interstitial C at the coincidence interface of Al-terminated θ-CuAl2(001) with Ti(0001) (solute coverage 1 atom per 1.08 nm², 3:15 coincidence cell, 15° rotation, Ti strained 0.1% and -3.6%) was studied in DFT-PBEsol (remark: not checked against measurements; an idealized interface, with no sites tried inside the Ti; the partner has distorted; the interface was relaxed in a higher electronic state), where its segregation energy from an interstitial site in bulk CuAl2 (negative if bound) (most stable site) equals -2.58 eV.

Within DFT (r2SCAN), B interstitial at the (101)[010] symmetric tilt GB in θ-CuAl₂ (ground-state interstitial site, Γ = 1/0.92 atoms/nm²) (remark: not checked against measurements; a lower structure of the clean boundary exists) is found to have a segregation energy from an interstitial site in bulk CuAl2 (negative if bound) of -0.39 eV.

interstitial C at the coincidence interface of Al-terminated θ-CuAl2(001) with TiN(001) (interfacial solute density of one atom per 0.72 nm², 1:4 surface cells in coincidence at 0°, TiN side strained by 0.3% and 0.3%) was studied in DFT (r2SCAN) (remark: not checked against measurements; an idealized interface, with no sites tried inside the TiN), where its segregation energy from an interstitial site in bulk CuAl2 (negative if bound) (most stable site) equals 0.12 eV.

Within DFT (r2SCAN), interstitial F at the coincidence interface of Al-terminated θ-CuAl2(001) with O-terminated α-quartz SiO2(0001) (one solute atom per 1.08 nm², matched at 3:5 surface cells, rotated by 15°, SiO2 strained by 3.5% and -0.4%) (remark: not checked against measurements; an idealized interface, with no sites tried inside the SiO2; the partner has distorted) is found to have a segregation energy from an interstitial site in bulk CuAl2 (negative if bound) (most stable site) of -1.84 eV.

Within DFT-PBEsol, interstitial F at the metastable form of the coincidence interface of Al-terminated θ-CuAl2(001) with Ta-terminated WC-type TaN(0001) (interfacial solute density of one atom per 1.08 nm², 3:15 surface cells in coincidence at 15°, TaN side strained by 0.1% and -3.7%) (remark: not checked against measurements; an idealized interface, with no sites tried inside the TaN; the clean interface may be only metastable) is found to have a segregation energy from an interstitial site in bulk CuAl2 (negative if bound) (most stable site) of -0.77 eV.

Within rev-vdW-DF2, interstitial N at the coincidence interface of Al-terminated θ-CuAl2(001) with two sheets of graphene (1.08 nm² per solute atom, 3:20 coincidence of surface unit cells, 15° in-plane rotation, strain in graphene of 3.5% and -0.4%) (remark: not checked against measurements; an idealized interface, with no sites tried inside the graphene) is found to have a segregation energy from an interstitial site in bulk CuAl2 (negative if bound) (most stable site) of 0.20 eV.